Simulation summary

| Compound | Space group | Functional | Permittivity at 633 nm (ε1) | Permittivity at 633 nm (ε2) |
|---|---|---|---|---|
| monoclinic Ca$_{2}$Pd$_{2}$Si (calcium palladium silicide) | C2/c | r²SCAN | -4.2 | 17 |